Computed values

We ran r2SCAN meta-GGA on NaCuTiSe3 [P21/m] and found that its ⟨V_Bader⟩(Na) is 9.9 Å^3, its ⟨V_Bader⟩(Cu) is 13.0 Å^3, its ⟨V_Bader⟩(Ti) is 9.8 Å^3 and its ⟨V_Bader⟩(Se) is 31.0 Å^3.

We ran r2SCAN+rVV10 on C12H10Br4 [P-1] and found that its effective hole mass parallel to a is 1.5 m₀ and its hole effective mass at 13° from [01−1] is 12 m₀.